{"compound": "zinc-blende InP", "space_group": "F-43m", "system": "+2% uniaxial strain along [111], other dimensions held", "method": "DFT-PBEsol", "energy difference ΔE with respect to the unstrained lattice [meV/atom]": 3.595, "axial stress under uniaxial loading (tensile positive) [GPa]": 2.394}